formula  case  method  remark  C_Q(¹¹⁵In) [MHz]  quadrupole asymmetry parameter η
InGaZnO$_{4}$ in the amorphous state  In atom (with a share of the trapped electrons; neighbours O at 2.11, 2.18, 2.18 and 2.46 Å; nearest metal In at 2.84 Å; 4.25 Å from the defect) at interstitial H (charge -1; as a hydroxyl; nearest metals Zn at 2.4 Å, Zn at 2.5 Å, In at 2.6 Å, Zn at 3.0 Å and Ga at 3.4 Å)  LAK on r2SCAN geometries  such values missed their lab check, which had only other elements; a learned potential made the glass; metals trap two of the electrons, and in HSE06 such forms are almost never as stable as charge +1  -235  0.44